Simulation summary

LaZrN2 (Fd-3m)
functional: r²SCAN+rVV10
net magnetic moment μ: 0.00 μ_B/atom

lithium hydroxide (P4/nmm, tetragonal)
functional: HSE
net magnetic moment μ: 0.00 μ_B/atom

YInTe3 (R3m)
functional: optB86b-vdW
net magnetic moment μ: 0.00 μ_B/atom

Sb2TeSe2 (Cm, monoclinic)
functional: rev-vdW-DF2
net magnetic moment μ: 0.00 μ_B/atom

KSi (P-43n)
functional: r²SCAN
net magnetic moment μ: 0.00 μ_B/atom

KZnInCl4 (Pnma, orthorhombic)
functional: r²SCAN+rVV10
net magnetic moment μ: 0.00 μ_B/atom

BaCaOsH6 (F-43m, cubic)
functional: GGA-PBE
net magnetic moment μ: 0.00 μ_B/atom

LiGe (P4/mmm, tetragonal)
functional: r²SCAN
net magnetic moment μ: 0.00 μ_B/atom

Si35BC35N (P31m, trigonal)
functional: r²SCAN
net magnetic moment μ: 0.00 μ_B/atom

KLiZn3O4 (Cm, monoclinic)
functional: HSE
net magnetic moment μ: 0.00 μ_B/atom

Th3SnN (Pm-3m, cubic)
functional: r²SCAN
net magnetic moment μ: 0.00 μ_B/atom

BaCu2Si (R-3m, rhombohedral)
functional: GGA-PBEsol
net magnetic moment μ: 0.00 μ_B/atom

Li2MgTiO3 (R3m)
functional: r²SCAN
net magnetic moment μ: 0.00 μ_B/atom

KLa2BiO6 (P-3m1, trigonal)
functional: r²SCAN
net magnetic moment μ: 0.00 μ_B/atom

ScRhGe (P-62m, hexagonal)
functional: r²SCAN
net magnetic moment μ: 0.00 μ_B/atom

Pt2CuZn (P4/mmm, tetragonal)
functional: r²SCAN
net magnetic moment μ: 0.00 μ_B/atom

Zr2P3S (P4mm)
functional: r²SCAN+rVV10
net magnetic moment μ: 0.00 μ_B/atom

Ag2GeBr6 (C2/m, monoclinic)
functional: r²SCAN+rVV10
net magnetic moment μ: 0.00 μ_B/atom

La2IrI2 (P-3m1)
functional: r²SCAN+rVV10
net magnetic moment μ: 0.00 μ_B/atom

NbCrP (Pnma, orthorhombic)
functional: GGA-PBEsol
remark: the magnetic order is undecided
net magnetic moment μ: 0.41 μ_B/atom

CaNiBN (P4/nmm, tetragonal)
functional: r²SCAN
net magnetic moment μ: 0.00 μ_B/atom

Na3Sc(BO3)2 (P312, trigonal)
functional: r²SCAN
net magnetic moment μ: 0.00 μ_B/atom

BaSrNCl (P2_1/m, monoclinic)
functional: r²SCAN+rVV10
net magnetic moment μ: 0.00 μ_B/atom

ZrV2O6F2 (C2/m, monoclinic)
functional: r²SCAN+D4
net magnetic moment μ: 0.00 μ_B/atom